Mo3Ga3B (space group Imm2)
functional: DFT-PBEsol
remark: doubtful: the cell and its end members may not have kept one structure
energy of mixing from Mo3B4 and Mo3Ga4 in the Immm structure: 250.6 meV/atom

Mo3Ga2B2 (space group Immm)
functional: HSE12s
remark: doubtful: it includes the strain energy of another functional's geometry
energy of mixing from Mo3B4 and Mo3Ga4 in the Immm structure: 335.3 meV/atom